InCl₃, two-dimensional crystal, constrained to the InBr₃ lattice by rSCAN -> E_vac − E_CBM 4.67 eV
ordered InTe₀.₅Se₀.₅, two-dimensional crystal by PBE (remark: doubtful) -> E_vac − E_CBM 4.22 eV